DFT results

1. IO₆RbSn (space group P6₃22): DFT-r2SCAN E_form -1.1 eV atom⁻¹
2. Cl₅Cs₃Ni (space group I4/mcm): r2SCAN+U+rVV10 mean atomic volume 33 A^3/atom